Simulation summary

HISS+SOC run on Zr6Al2P [P-62m, No. 189], neutral Zr vacancy (VZr) (11-fold site), 27-atom cell finished: density of states within about 0.4 eV of the Fermi level = 0.581 states/eV per atom
PBEsol run on SrPdIn4 [P2_1/m, No. 11], substitutional Y impurity at the Sr site (YSr), 1 in 4 finished: substitution energy = 0.0 eV